Calculated properties

HfSn2Se6 [P-3m1], neutral Se vacancy (site 3 of 3), 36-atom cell, from the pure elements
functional: r²SCAN+D3(BJ)-ATM
remark: doubtful: it includes the strain energy of another functional's geometry
formation energy: 1.61 eV

monoclinic ordered Zr0.5Ti0.5Au3 [C2/m], neutral Ti on the Au site (Ti_Au) (next to 8 Au, 2 Ti and 2 Zr), relative to the pure elements, supercell of 32 atoms
functional: HSE
remark: doubtful: it includes the strain energy of another functional's geometry
formation energy: 0.22 eV

LiRuF6 [P312], neutral F vacancy, 24-atom cell, from the pure elements
functional: r²SCAN
formation energy: 3.68 eV

rhombohedral AlInPSb [R3m], neutral vacant P site (Va_P) (next to 4 Al), relative to the pure elements, supercell of 32 atoms
functional: HSE
remark: doubtful: it includes the strain energy of another functional's geometry
formation energy: 3.91 eV

orthorhombic CaMgIn intermetallic [Pnma], neutral vacant Mg site (Va_Mg), relative to the pure elements, supercell of 24 atoms
functional: r²SCAN
formation energy: 1.25 eV

trigonal Ti2CuAl intermetallic [P3m1], neutral vacant Al site (Va_Al) (next to 6 Al, 3 Cu and 3 Ti), relative to the pure elements, supercell of 32 atoms
functional: HSE
remark: doubtful: it includes the strain energy of another functional's geometry
formation energy: 2.28 eV

trigonal sodium lithium rhodium hydride Na2LiRhH6 [P-3m1], neutral vacant Li site (Va_Li), relative to the pure elements, supercell of 60 atoms
functional: GGA-PBEsol
formation energy: 3.94 eV

monoclinic gallium aluminum oxide GaAlO3 [Cm], neutral vacant O site (Va_O) (site 1 of 9), relative to the pure elements, supercell of 30 atoms
functional: GGA-PBEsol
formation energy: 4.78 eV

tetragonal TaW2Mo4 intermetallic [I4mm], neutral W on the Ta site (W_Ta), relative to the pure elements, supercell of 35 atoms
functional: r²SCAN
formation energy: 0.47 eV

cubic Al3Pu, neutral Al interstitial (Al_i), 32-atom cell, Pu-rich growth conditions
functional: r²SCAN
remark: doubtful: it includes the strain energy of another functional's geometry
formation energy: 0.31 eV

orthorhombic As3Ga8P3Sb2 [Amm2], neutral vacant As site (Va_As) (site 1 of 2), relative to the pure elements, supercell of 32 atoms
functional: PET-OMAD-S+D3(BJ) (machine-learned potential)
formation energy: 2.50 eV

trigonal Mo2S7TeV2 [P3m1], neutral Te on the S site (Te_S) (site 6 of 7), relative to the pure elements, supercell of 36 atoms
functional: HSE06+D3(BJ)
remark: doubtful: it includes the strain energy of another functional's geometry
formation energy: 0.78 eV